First-principles data

formula	space group	case	method	d(C–Ta) at the defect [Å]
hafnium zirconate	Pc	C–Ta defect pair (C_O–Ta_Hf), orthorhombic (polar), (001) planes occupied alternately by Hf and Zr, defect charge -3, O site with CN = 4, C1 local symmetry	PBEsol at r2SCAN's lattice	1.983